Li2Tl2Se3S (C2) / DFT-HSE06 / calculated minimum direct band gap 1.71 eV / calculated energy gap including spin-orbit interaction 1.63 eV / calculated smallest direct gap including spin–orbit coupling (SOC) 1.63 eV
Cs2SeF6 (P-3m1) / DFT-HSE06 / calculated minimum direct band gap 5.75 eV / calculated energy gap including spin-orbit interaction 5.44 eV
C9H15NO8 (P2_1) / DFT-HSE06 / calculated minimum direct band gap 4.33 eV / calculated energy gap including spin-orbit interaction 4.33 eV
Sr(NH3)2Cl2 (C2/m) / DFT-HSE06 / calculated minimum direct band gap 6.39 eV / calculated energy gap including spin-orbit interaction 6.39 eV
RbCeCdTe3 (Cmcm) / DFT-HSE06 / calculated minimum direct band gap 2.44 eV
NaZnZr2F11 (C2/m) / GW (G0W0@r2SCAN) / calculated minimum direct band gap 10.63 eV / Z_VBM 0.80 / CBM quasiparticle weight Z 0.84 / calculated energy gap including spin-orbit interaction 10.57 eV / calculated smallest direct gap including spin–orbit coupling (SOC) 10.62 eV
Y2GeBr2 (R-3m) / DFT-HSE06 / calculated minimum direct band gap 1.03 eV / calculated energy gap including spin-orbit interaction 0.50 eV
CsHgF4 (C2/c) / DFT-HSE06 / calculated minimum direct band gap 2.17 eV / calculated energy gap including spin-orbit interaction 2.10 eV
La6MoO12 (R-3) / DFT-HSE06 / calculated minimum direct band gap 3.75 eV / calculated energy gap including spin-orbit interaction 3.69 eV
C18H10Cl2N2 (P2_1/c) / DFT-HSE06 / calculated minimum direct band gap 2.91 eV / calculated energy gap including spin-orbit interaction 2.86 eV
Ca2B6O11 (P21/c) / DFT-HSE06 / calculated minimum direct band gap 7.56 eV / calculated energy gap including spin-orbit interaction 7.52 eV
ZnTa2O6 (P321) / DFT-HSE06 / calculated minimum direct band gap 4.94 eV / calculated energy gap including spin-orbit interaction 4.78 eV / calculated smallest direct gap including spin–orbit coupling (SOC) 4.91 eV [observed: ZnTa2O6 (Pbcn): band gap = 4.36 eV]
KGaTe2 (C2/c) / DFT-HSE06 / calculated minimum direct band gap 2.12 eV / calculated energy gap including spin-orbit interaction 1.90 eV / calculated smallest direct gap including spin–orbit coupling (SOC) 1.90 eV
K2Mo3As4O20 (C2/c) / DFT-HSE06 / calculated minimum direct band gap 4.35 eV / calculated energy gap including spin-orbit interaction 4.33 eV
BiAuO2 (R-3m) / DFT-HSE06 / calculated minimum direct band gap 2.92 eV / calculated energy gap including spin-orbit interaction 1.09 eV / calculated smallest direct gap including spin–orbit coupling (SOC) 2.36 eV
Mg2HfO4 (C2/m) / GW (G0W0@r2SCAN) / calculated minimum direct band gap 6.55 eV / Z_VBM 0.79 / CBM quasiparticle weight Z 0.85 / calculated energy gap including spin-orbit interaction 6.55 eV / calculated smallest direct gap including spin–orbit coupling (SOC) 6.55 eV
Na2CuFeO4 (P2/m) / DFT-HSE06 / calculated minimum direct band gap 1.88 eV
Rb2TiTeSeS (C2/m) / r2SCAN+rVV10 / calculated minimum direct band gap 1.10 eV / calculated energy gap including spin-orbit interaction 1.00 eV
Ag2CuAlO4 (P2/m) / DFT-HSE06 / calculated minimum direct band gap 1.92 eV
NaSc2PaS6 (R3) / DFT-r2SCAN / calculated minimum direct band gap 2.13 eV / calculated energy gap including spin-orbit interaction 1.98 eV
Ra3Tc2O7 (I4/mmm) / DFT-HSE06 / calculated minimum direct band gap 2.69 eV
YCrO4F (C2/m) / DFT-HSE06 / calculated minimum direct band gap 3.97 eV / calculated energy gap including spin-orbit interaction 3.78 eV
Sr2TaN3 (Cmcm) / DFT-HSE06 / calculated minimum direct band gap 1.79 eV / calculated energy gap including spin-orbit interaction 1.79 eV / calculated smallest direct gap including spin–orbit coupling (SOC) 1.79 eV
MnTiF6·6H2O (R-3) / DFT-HSE06 / calculated minimum direct band gap 3.18 eV